Computed values

| Compound | Case | Method | Remark | Result |
|---|---|---|---|---|
| Mo(CO)₆ on clean Co(0001) | not dissociated, surface concentration 1.19E14 cm-2 | r²SCAN+rVV10 | at best metastable, as a reacted form is lower in r2SCAN+rVV10 | closest bonding distance of adsorbate Mo to surface Co 2.62 angstrom; closest bonding distance of adsorbate C to surface Co 1.90 angstrom; closest bonding distance of adsorbate O to surface Co 2.10 angstrom; largest-magnitude change in Mo-C bond length on adsorption (signed) 0.228 angstrom; largest-magnitude change in C-O bond length on adsorption (signed) 0.087 angstrom |
| 4H-SiC(0001) with all surface Si atoms passivated by one OH each | etch step (*C)3Si(OH) + H2O(g) → (*C)2Si(OH)2 + *CH (H2O breaking the Si-C back bond), cell area 0.98 nm² | HSE06-D3(BJ)//r²SCAN+rVV10 with a ωB97M-V cluster correction | r2SCAN+rVV10 missed its lab check on barriers; a higher saddle may lie on the way; on the hexagonally stacked one of this polytype's two terraces; the saddle covers only a later part of the step; the saddle covers only part of the step | reverse activation energy 1.19 eV |
| (110) ZnF₂ surface | reaction Zn* + F* + CH3OH(g) → Zn(OCH3)* + HF(g) at a top Zn atom (originally bonded to 5 F), 1.65 nm² supercell | RPBE//r²SCAN+rVV10 | not checked against measurements | reaction energy of the ligand's uptake 0.29 eV |
| the gas-phase dissociation SiH2I → SiH2 + I | - | CCSD(T)//ωB97X-D3(BJ) | not checked against measurements | bond dissociation energy (BDE) at 0 K 2.19 eV |
| a-SiO₂ (4.1 OH/nm²) | reaction C5H13O3Si* + H* → C5H14O3Si at a full inhibitor layer of trimethoxy(propyl)silane (bound by Si(nPr)(OMe)3 + H* → SiC5H13O2* + CH4O; 2.8 per nm²), surface cell area 1.45 nm² | transition-state theory on optB88-vdW//r²SCAN+rVV10 | r2SCAN+rVV10 missed its lab check on layers' densities and losses; a higher saddle may lie on the way; one patch of a glass that a learned potential made; the loss may only thin the layer; the slab has a lower form; with estimated vibrations | log₁₀ of the net reaction rate per surface site (s⁻¹) at 150 °C, side reactions ignored -28.0; log₁₀ of the net reaction rate per surface site (s⁻¹) at 250 °C, side reactions ignored -20.2; log₁₀ of the net reaction rate per surface site (s⁻¹) at 350 °C, side reactions ignored -15.0; log₁₀ of the net reaction rate per surface site (s⁻¹) at 450 °C, side reactions ignored -11.2 |
| oxygen vacancy defect in an amorphous Al₂O₃ capacitor with top and bottom TiN(001) electrodes and 5.2 more oxygen atoms per nm² | interface #2, 3.8 Å from the electrode's outermost atomic layer, in amorphous Al₂O₃, CN = 3 (Al), 8.6×10¹³/cm² | HSE06 | one site in one model; includes a wider rearrangement of the stack; not checked against measurements | defect formation energy at the electrode Fermi level, referenced to O₂ molecules 4.61 eV; gettering energy of this site's O into interior interstitial sites of the electrode (negative = favorable) 6.35 eV; oxygen scavenging energy of this site, with the O filling an existing N vacancy of the electrode (negative = favorable) 0.15 eV |
| a-In-Ga-O (cation ratio In:Ga = 1:5) | H atom (of a hydroxyl; nearest O at 0.976 and 1.86 Å; its O has Ga at 1.83 Å (which has 4 O), Ga at 2.16 Å (4 O)) at an O vacancy holding two H (charge +2; as one H on metal and a hydroxyl; the missing O was bonded to 3 Ga; nearest metals Ga at 2.0 Å, Ga at 2.2 Å, Ga at 2.6 Å, Ga at 3.2 Å and Ga at 3.4 Å) | LAK on r²SCAN geometries | such values missed their lab check, which had only other elements; a learned potential made the glass | ²H quadrupole coupling constant C_Q 0.255 MHz; η_Q 0.09 |
| GaAs | point defect F_As, charge +1, spin 1/2, about Cs symmetry, nucleus: Ga with 3 As at 2.40 to 2.42 Å, 4.21 Å from the atom with the most spin | DD-PBE0 on HSE06 geometries | this charge is never the stable one; the isotropic part lacks core polarization | gallium-69 contact hyperfine constant 38.7 MHz; axial hyperfine coupling constant b of ⁶⁹Ga (with A∥ = a + 2b) 18.2 MHz |